Calculated properties

## substrate-free alpha-Al2O3 film (R-3c corundum) with (0001) orientation and 7 layers of cations, indexed on a 4.8 × 4.8 × 13.0 Å cell, 2×2 cell, bare, doped with 2 Ca for Al and 1 O vacancy per 78 Å² cell, dopants in the middle layers
r²SCAN+rVV10 results
remark: not checked against measurements; includes a lasting rearrangement of the host; the k-mesh can miss a band edge
IP (surface with the higher vacuum level): 6.37 eV
lower of the two faces' vacuum levels minus the valence band edge energy: 5.94 eV
electron affinity referenced to the higher of the slab's two vacuum levels: 1.86 eV
electron affinity (EA) on the lower-vacuum-level side: 1.43 eV
theoretical electronic band gap (counting any surface states): 4.51 eV

## transformation of Si(CH3)2(NH2)(NHSiH3) plus H2O2 into Si(CH3)2(NH2)(OOH) plus SiH3(NH2) under aqueous conditions, undissociated molecules at 1 mol/L in pure water, no explicit solvent
PBE0-D3(BJ)/SMD//B3LYP-D4 results
remark: checked against only a few measurements
reaction free energy at 25 °C: -25.0 kJ/mol

## the reaction SiCl4* → SiCl3* + Cl* on Si-terminated NiSi2(111) precovered with 1.7 PF3 per nm², 1.15 nm² cell
rev-vdW-DF2 results
remark: this method missed its lab check on clean surfaces' barriers; any barrier to entering the layer is left out; only an estimate, as no saddle converged
saddle-point energy with respect to the gaseous reactant: 0.01 eV

## the reaction SiH2I2* → SiHI2* + H* on Si-terminated IrSi(011) (axes b < a < c) precovered with 2.5 CH2CHCH2 per nm², 1.57 nm² cell
harmonic transition-state theory on optB88-vdW//rev-vdW-DF2 results
remark: the same calculation in rev-vdW-DF2 missed its lab check on clean surfaces' barriers
log10(reaction probability per collision from the gas) at 300 °C, site blocking by the layer ignored: -2.2

## added oxygen atom in amorphous Cu50Zr50, mean over cells
r2SCAN results
remark: not checked against measurements; a site's energy may be too low, if the glass itself settled; a most stable site has a host atom moved to another place, and a lower one may have been missed; a learned potential made the glass
zero-point correction to the solution energy at the most stable site (from triplet O2 gas): 0.02 eV
zero-point shift in the diffusion activation energy: -0.01 eV

## alpha-GaN, Si interstitial defect, charge +2, no free-carrier scattering, 1e20 defects/cm³
r²SCAN + T-matrix and Boltzmann transport results
remark: this method missed its lab check on dopants that give free carriers; the defect's scattering is probably a little low; its structure depends on the supercell's size
in-plane (⊥ c) lattice thermal conductivity at 300 K: 107 W m-1 K-1
κ_ph(300 K) along c: 92.4 W m-1 K-1

## non-crystalline Ga2O3, O atom (bonded to 3 Ga; to 4 Ga without the defect; 3.26 Å from the defect) at an O vacancy (charge +2; the missing O was bonded to 3 Ga; nearest metals Ga at 1.6 Å, Ga at 2.1 Å, Ga at 2.2 Å, Ga at 3.1 Å and Ga at 3.3 Å)
r2SCAN results
remark: not checked against measurements; a learned potential made the glass; includes a lasting rearrangement of the glass; without the cell's charged background, about 0.2 eV higher per unit of positive charge; with the core hole its sign may differ
initial-state contribution to the O 1s binding energy shift from the average over O atoms in the defect-free film: 0.06 eV
O 1s binding energy shift in the initial-state approximation, relative to the same atom without the defect: -0.20 eV

## amorphous In-Zn oxide (In:Zn = 2:1), O atom (bonded to 3 In and 1 Zn; 3.61 Å from the defect) at an O vacancy with one H 2.5 Å away (charge -1; as H on metal; the missing O was bonded to 4 In; the metals nearest to the vacant site are In at 1.6 Å, In at 1.9 Å, In at 2.4 Å, In at 2.6 Å and Zn at 3.6 Å)
r2SCAN results
remark: such values missed their lab check; a learned potential made the glass; it may ionize in a larger cell; metals trap two of the electrons, and in HSE06 such forms are almost never as stable as charge +1
¹⁷O C_Q: -2.87 MHz
EFG tensor asymmetry: 0.50

## 4H-SiC, Be replacing Si adjacent to F replacing C, in its lowest form at each charge
DD-r²SCAN results
remark: not checked against measurements
(+1/-1) thermodynamic transition level above the valence band edge: 2.12 eV
pressure coefficient of ε(+1/-1) − E_V: 3 meV/GPa
pressure coefficient of the (+1/-1) transition level relative to the conduction band, as depth below the CBM: 0 meV/GPa

## ZnF2(110) with an extra ZnF2 formula unit, ligand transfer F* + SiCl2(CH3)2 → Cl* + SiFCl(CH3)2, which hands Cl to the added Zn atom (originally bonded to 5 F), 1.65 nm² cell
ωB97M-V//r²SCAN+rVV10 results
remark: not checked against measurements
reactant adsorption energy before reaction (negative means binding): -1.00 eV
reaction energy from the separated reactants to the adsorbed products, before desorption: -1.79 eV
energy of reaction from isolated reactants to desorbed products, with the surface in its most stable structure found: -0.88 eV

## the reaction HCO* → CO* + H* on Al/Cu-terminated η2-CuAl(001) (axes b < c < a)
rev-vdW-DF2 results
remark: not checked against measurements
reaction energy for separately adsorbed reactants and products: 0.73 eV

## a free-standing (112) film of 7 cation layers cut from tetragonal (P42/nmc) HfO2, indexed on a 3.6 × 3.6 × 5.2 Å cell, bare
r²SCAN+rVV10 results
remark: not checked against measurements; the k-mesh can miss a band edge
ionisation energy (mean of both faces): 6.66 eV
electron affinity averaged over both surfaces: 2.33 eV

## initially bare amorphous InGaZnO4, with O replaced by 2 Br at 3.4 per nm², recoil ejection of InBr from the surface, kick along the outward normal to the group InBr as a whole, which has 3 In-O and 2 In-Br bonds to the surface and whose In lies 1.86 Å below the highest atom, 1.16 nm² cell at 0 K, one trajectory after a recoil of 8.879 eV
r²SCAN molecular dynamics results
remark: a learned potential made the glass
ΔPE at 197.04 fs: 6.11 eV
ΔPE at 248.04 fs: 5.94 eV
ΔPE at 305.03 fs: 5.72 eV
ΔPE at 377.03 fs: 6.35 eV
ΔPE at 440.03 fs: 6.37 eV

## HfZrO4 (Pc), F on O's site next to Ta on Hf's site, an ordered alloy, in its lowest form at each charge
DD-r²SCAN results
remark: the pair may not be bound; the supercell may bias an open shell's anisotropy; not checked against measurements
gradient of formation energy against tensile biaxial strain, (001) plane, charge +1, p-type limit (E_F at VBM): 26 meV/%
strain derivative of the defect formation energy under uniaxial tension along [100], charge state +1, Fermi level at the VBM: -5 meV/%

## reaction Ru(acac)3* + O* → Ru(CH3C(O)CHC(CH2)O)(acac)2* + OH* on Ru(0001) precovered with 5.0 O per nm², 1.59 nm² cell, acac: acetylacetonate
harmonic transition-state theory on RPBE//rev-vdW-DF2 results
remark: may be too fast, as any rise to the separated fragments isn't counted
log10 of the forward rate coefficient in s⁻¹ per surface site at 200 °C, for unit coverages of the reactants: 1.6
log10 of the forward rate coefficient in s⁻¹ per surface site at 300 °C, for unit coverages of the reactants: 3.6
log10 of the forward rate coefficient in s⁻¹ per surface site at 400 °C, for unit coverages of the reactants: 5.0

## SiH2OC(CH3)(CHC(CH3)(O))(ads) → acac(ads) + SiH2(ads) on CoSi2(110) (Co/Si-terminated), acac: acetylacetonate
RPBE//rev-vdW-DF2 results
remark: not checked against measurements
reaction energy for separately adsorbed reactants and products: 0.01 eV

## the reactant complex of the gas-phase protolysis WBr2F3 + HF → WBrF4 + HBr, doublet
PW6B95-D3(BJ)//ωB97X-D3(BJ) results
remark: not checked against measurements; strong spin-orbit coupling is left out
enthalpy minus the summed enthalpies of the isolated reactants, all at 298 K: -41.7 kJ/mol

## Mg3CdTe4 (magnesium cadmium telluride) (P-43m), K interstitial defect, an ordered alloy, with the pure elements as reservoirs
rev-vdW-DF2 with HSE06 band edges results
remark: a lower state may be missing; not checked against measurements
formation energy (E_F = E_g/2): -0.12 eV
defect charge state q (E_F at midgap): 1 e

## TaN (tantalum nitride) (P-62m), phosphorus trapped by the tantalum vacancy, the lowest of the inequivalent Ta sites, P next to 3 N
r2SCAN results
minimum P-N distance: 1.80 Å
d(P–V_Ta) with the vacancy at the nearest ideal Ta site: 0.53 Å

## S on Si's site near the interface of pseudomorphic Si0.75Ge0.25 on Si(001), 3.3 Å into the Si0.75Ge0.25 from interface 1
HSE06 results
remark: one site in one model; this method missed its lab check
(+2/+1) charge transition level above the VBM of Si0.75Ge0.25: 0.22 eV
(+1/0) charge transition level above the VBM of Si0.75Ge0.25: 0.71 eV

## second transition state for hydrolysis of the Ge–Si bond in the SiGe cluster model GeF3-SiH3 in water, 3 further explicit waters, in pure water, associative path; at this point: Ge-Si breaks and H transfer
B3LYP-D4/C-PCM results
length of the Ge–Si bond to the leaving group: 2.639 Å
imaginary frequency magnitude: 1210 1/cm

## Rh(CH2CHCH2)(CO)2 on CO/Rh(111) at a precoverage of 7.9 CO/nm², 1.01 nm² cell
rev-vdW-DF2 results
remark: this method missed its lab check on clean surfaces
adsorbate binding energy (negative = attractive): -2.18 eV
change in adsorption energy relative to the clean surface (positive = weaker binding): 1.08 eV

## CuAu-ordered GaAlAs2 (P-4m2), Ir replacing Ga, an ordered alloy
DD-RSH-CAM results
emission bandwidth at 300 K for hole capture by a center of charge -1: 0.22 eV

## gas-phase abstraction Ti(N(CH3)2)3Cp + CH3 → Ti(CH3NCH2)(N(CH3)2)2Cp + CH4
transition-state theory with Eckart tunneling on ωB97M-V//ωB97X-D3(BJ) results
remark: not checked against measurements
log10(k_∞/cm³ molecule⁻¹ s⁻¹) at 100 °C: -17.7
log10(k_∞/cm³ molecule⁻¹ s⁻¹) at 200 °C: -16.9
log10(k_∞/cm³ molecule⁻¹ s⁻¹) at 300 °C: -16.3
log10(k_∞/cm³ molecule⁻¹ s⁻¹) at 400 °C: -15.9

## wurtzite AlN (P63mc), Mg replacing Al adjacent to Zn replacing Al, charge -1, spin 1/2, about Cs symmetry, nucleus: Mg with 4 N at 2.00 to 2.07 Å, part of the defect, 2.05 Å from the atom with the most spin
PBEsol on HSE06 geometries results
C_Q(²⁵Mg): 7.32 MHz
net unpaired spin inside the atomic Voronoi polyhedron: 0.008 electrons

## aqueous [CeF5(OH)]²⁻, octahedral, singlet
B3LYP-D4/C-PCM with no outer waters results
r(O–H) for the most positive H: 0.970 Å
vibrational zero-point energy: 44.4 kJ/mol
Ce coordination number: 6

## amorphous In-Zn oxide (In:Zn = 5:1), In atom (bonded to 5 O; to 6 O without the defect; 2.73 Å from the defect) at interstitial H (charge +1; as a hydroxyl; nearest metals In at 2.6 Å, In at 2.7 Å, In at 2.8 Å, In at 2.9 Å and In at 3.0 Å)
r2SCAN results
remark: not checked against measurements; a learned potential made the glass; without the cell's charged background, about 0.2 eV higher per unit of positive charge; with the core hole its sign may differ
initial-state contribution to the In 1s binding energy shift from the average over In atoms in the defect-free film: 0.26 eV
In 1s binding energy shift in the initial-state approximation, relative to the same atom without the defect: 0.13 eV

## bare (110) facet of In0.5Ga0.5As, etch step (*As)(*Cl)GaCl2 → the surface without it + GaCl3(g) (GaCl3 leaving; once the site has reacted with 3 Cl2), 1.46 nm² cell
HSE06-D3(BJ)//r²SCAN+rVV10 results
remark: not checked against measurements; no saddle was found; the alloy is an ordered stand-in
activation energy: 1.35 eV

## h-BN (P63/mmc), Al replacing B adjacent to a B-on-N antisite defect, at the measured lattice, charge +3, spin 1/2, about Cs symmetry, nucleus: B with 2 N at 1.40 to 1.43 Å, 3.01 Å from the atom with the most spin, mean of 2 alike
HSE06 results
remark: in a test radical the isotropic part was over 25% off the all-electron value
A(¹¹B) principal value (smallest in magnitude): 0.15 MHz
principal ¹¹B hyperfine coupling constant with the second-largest absolute value: -5.48 MHz
largest-magnitude principal value of the ¹¹B hyperfine tensor: -8.09 MHz
core-polarization correction to the ¹¹B Fermi-contact hyperfine coupling: -0.75 MHz

## amorphous ternary oxide containing gallium and zinc in a mole ratio of 1 to 5, Zn atom (bonded to 4 O at 1.91 to 2.08 Å) (the higher in coupling of 2 such), defect-free, quenched sample 4
r2SCAN results
remark: such values missed their lab check; a learned potential made the glass
⁶⁷Zn quadrupole coupling constant (C_Q): 29.9 MHz
EFG tensor asymmetry: 0.51

## β-Si3N4 (P63/m), Hf replacing Si adjacent to Hf replacing Si, in its lowest form at each charge
DD-r²SCAN results
remark: not checked against measurements
lowest principal value of the elastic dipole tensor for q = -2, E_F = E_VBM (positive = expansive): 27.7 eV
middle of the three eigenvalues of the elastic dipole P, charge state q = -2, Fermi level pinned at the VBM, P > 0 for expansion: 41.7 eV
highest principal component of the elastic dipole tensor, P_max (charge state -2, Fermi level at the valence band maximum, positive for expansion of the host): 53.0 eV

## α-cristobalite SiO2(101) slab bearing 4.9 single silanols (≡Si-OH) per square nanometer of surface, band of the Al-O stretch of OH bonded to Al (mixed with the Si-O stretch of OH bonded to Al and Si; one mode per cell) at the reacting site after the step Al-O-H* + Hf(NMe2)4 → Al-O-Hf(NMe2)3* + HNMe2 (earlier: AlMe3 monomer binds at O-H and loses Me as CH4, then H2O replaces the grafted group's Me with OH, releasing CH4 (twice)), 1.6 nm² cell
r²SCAN+rVV10 results
remark: such values missed their lab check in r2SCAN+rVV10; the product may have lower forms
harmonic wavenumber: 795 1/cm
harmonic freq. (deuterated, H → D): 781 1/cm